Computed values

compound, symmetry, theory, volume per atom [Å³/atom]
Na2Fe3Si3, P21/m, r²SCAN, 16.1
tetragonal InSn2I5, "I4/mcm, no. 140", HSEsol, 35.4